Computed values

Ge(100)-(2×1), with one H on each dimer atom, after adsorbing 4.7 HCl per nm², 1.28 nm² cell | r2SCAN+rVV10 (remark: a rebuilt layer, which a real surface needn't reach; from a provisional projection) | average back-bond ICOHP to Ge before surface modification (bonds that stay intact, surface Ge that receives 1 added Cl): -5.11 eV | back-bond strength as mean ICOHP after modification, intact Ge–Ge bonds of surface Ge bonded to 1 added Cl: -5.13 eV